DFT results

crystal, space group, theory, plasma frequency [eV], Fermi velocity vF (rms) [×10⁵ m/s], λ × ρ0 [×10⁻¹⁶ Ω m²], lowest plasma frequency ωp [eV], largest principal value of ωp [eV], ρ × λ (best axis) [×10⁻¹⁶ Ω m²]
orthorhombic Sc₃AsP₂, Pnma, DFT-r2SCAN, 2.38, 6.35, 57.4, 2.37, 2.41, 57.1
monoclinic RhPtGe₄, C2/c, DFT-r2SCAN, 3.76, 5.49, 19.9, 3.48, 3.97, 17.4
orthorhombic La₂NiRhSi₄, Amm2, DFT-r2SCAN, 2.72, 3.27, 24.8, 2.49, 2.92, 21.2
KGaSb, Pmmn, r2SCAN+rVV10, 4.39, 10.8, 28.9, 0.62, 5.67, 17.2
tetragonal Sr₂Zn₅Al₃, P-4m2, DFT-r2SCAN, 5.06, 6.95, 14.1, 4.33, 5.39, 12.2
tetragonal Sr₂Ag₃In₄Ga, P-4m2, DFT-r2SCAN, 5.10, 7.71, 15.1, 3.94, 5.59, 12.5
monoclinic MgRh₂Cu, C2/m, DFT-r2SCAN, 5.29, 4.69, 9.33, 3.29, 6.48, 6.65
PtCuAuZn, Pmmm, DFT-r2SCAN, 6.02, 10.3, 14.8, 4.44, 6.80, 11.6
monoclinic TaSbS₄, P2/m, r2SCAN+rVV10, 1.86, 4.40, 67.2, 0.72, 2.48, 36.5
monoclinic Ca₂Pd₃Sn₂, C2/m, DFT-r2SCAN, 3.73, 5.71, 22.0, 2.82, 4.96, 13.0
orthorhombic YFe₂GaC, Cmcm, DFT-r2SCAN, 2.56, 2.95, 24.8, 1.51, 3.17, 17.6
YSc2Se, Cmcm, DFT-r2SCAN, 2.30, 2.77, 27.3, 1.29, 2.90, 17.1
monoclinic SrPt₃Si, C2/m, DFT-r2SCAN, 3.49, 4.80, 20.9, 3.26, 3.64, 19.1
tetragonal Li₃WRh₄, I4/mmm, DFT-r2SCAN, 4.72, 5.76, 13.3, 4.40, 4.87, 12.2
monoclinic Hf₂RhGa₂, C2/m, DFT-r2SCAN, 3.18, 3.82, 19.9, 2.35, 3.55, 16.4
triclinic HfPd₇Au₄, P-1, DFT-r2SCAN, 4.60, 6.11, 15.3, 3.82, 5.31, 11.9